## Mg2Cd2HgTe5 (R3m, rhombohedral)
PET-OMat-S (machine-learned potential) results
remark: without LO-TO splitting
top zone-centre optical mode: 261 1/cm

## RbLiSe (P4/nmm, tetragonal)
PET-OMAD-S (machine-learned potential) results
ΔH_f: -1.20 eV/atom

## KCaBr3 (Cmcm, orthorhombic), -2.25% biaxial strain in the (001) plane
PBEsol results
cell volume per atom: 30.4 Å³/atom

## CaAgBi (F-43m, cubic)
PBEsol results
shear modulus (VRH average): 25.19 GPa
VRH Young's modulus: 64.88 GPa
C11: 77.36 GPa
C12: 37.82 GPa
C44: 29.62 GPa
isotropic Poisson ratio (VRH): 0.288